Computed values

[DFT-PBEsol] Cd3PCl3 (space group Pm): bulk modulus = 18 GPa
[EAM (force field)] orthorhombic Ta₅Mo (space group #65): bulk modulus = 202 GPa
[DFT (LDA)] tetragonal SrPb₂SnO (space group #123): bulk modulus = 61 GPa
[MACE-MPA-0 (machine-learned potential)] Cd2ZnSeSTe (space group C2): bulk modulus = 44 GPa
[DFT-HSE06] monoclinic ScTaO₄ (space group #12): bulk modulus = 179 GPa
[DFT-PBEsol] triclinic Ag₂Zn₂AlGaSe₆ (space group #1): bulk modulus = 62 GPa
[DFT-PBEsol] trigonal CaCd₂Sb₂ (space group #164): bulk modulus = 45 GPa
[DFT-PBEsol] monoclinic TiNb₂N₃ (space group #8): bulk modulus = 315 GPa
[AM05] cubic MgPtAs (space group #216): bulk modulus = 110 GPa
[DFT-PBEsol] orthorhombic Sr₂CdAu (space group #38): bulk modulus = 33 GPa
[PET-OMat-S (machine-learned potential)] hexagonal CeLiGe (space group #194): bulk modulus = 46 GPa
[DFT-HSE06] SrPt3P (space group P4mm): bulk modulus = 134 GPa